Calculated properties

compound & space group & case & functional & result \\
\hline
VMoSi & Ima2 & - & DFT (r2SCAN) & density of states within about 0.2 eV of the Fermi level 0.831 states/eV per atom; Drude plasma energy (mean over directions) 3.709 eV; resistivity times mean free path, ρλ (mean over directions) 11.99 10⁻¹⁶ Ω m² \\
Ge2S3 & R-3m & - & rVV10 & density of states within about 0.2 eV of the Fermi level 0.422 states/eV per atom \\
VZnGa$_2$ & P4/mmm & - & DFT (r2SCAN) & density of states within about 0.2 eV of the Fermi level 0.508 states/eV per atom; mean Fermi velocity 4.385 10⁵ m/s; spin polarisation near the Fermi level 43.83 %; largest spin moment on one atom 1.267 μB; Drude plasma energy (mean over directions) 5.184 eV; Drude plasma energy (in the basal plane) 5.019 eV \\
VReS3Te & P3m1 & on the lattice of MoReS3Te & HSE06+D3(BJ) & density of states within about 0.2 eV of the Fermi level 0.333 states/eV per atom; spin polarisation near the Fermi level -30.07 %; largest spin moment on one atom 0.846 μB \\
Au$_5$Se & P$\bar{6}$2m & - & MS2 & density of states within about 0.2 eV of the Fermi level 0.177 states/eV per atom \\
W$_2$IrAg & Pmmm & - & hybrid DFT (HSE06) & density of states within about 0.2 eV of the Fermi level 0.386 states/eV per atom; mean Fermi velocity 6.374 10⁵ m/s \\
Ta5Pd2 & I4/mmm & - & LAK & density of states within about 0.2 eV of the Fermi level 0.786 states/eV per atom \\
Pd3TeSe5 & R3 & - & DFT (PBEsol) & density of states within about 0.2 eV of the Fermi level 0.439 states/eV per atom \\